DFT results

| Compound | Space group | experiment | Method | Remark | B0 [GPa] |
|---|---|---|---|---|---|
| TiAu₅ | Cmmm, orthorhombic | - | SevenNet-l3i5 (machine-learned potential) | doubtful: it relaxed to a cell whose proportions differ from the given one's by over 8% | 127 |
| post-perovskite MgGeO₃ | Cmcm, orthorhombic | MgGeO3 (ilmenite, R-3): bulk modulus 195 GPa (powder, isothermal, diamond anvil cell XRD) | GGA-PBEsol | - | 178 |
| Ag₂In₂Zr₂TeSe₅ | Pm, monoclinic | - | GGA-PBEsol | - | 35 |
| Bi₂InTe₄Cl | C2/m, monoclinic | - | PET-MAD-S 1.6 (machine-learned potential) | - | 24 |
| MnFe₂Pd₃ | P4/mmm, tetragonal | - | PET-OMat-S (machine-learned potential) | not the ground state | 123 |
| Cs₂Ca₂SbBi | P4mm, tetragonal | - | HSE06 hybrid DFT | - | 17 |
| AgInGeTe₂S₂ | C2, monoclinic | - | PET-OMat-S (machine-learned potential) | - | 24 |
| VRh | Pm3̄m, cubic | - | HSE06 hybrid DFT | doubtful: the cell is unstable against strain in DFT | 184 |